At the PBE level, a Se dopant on a P site in orthorhombic Al4PAs2Sb in Pmm2, no. 25 (1-in-4 replacement) (remark: doubtful: it includes the strain energy of another functional's geometry) shows a ΔE_sub of 0.8 eV.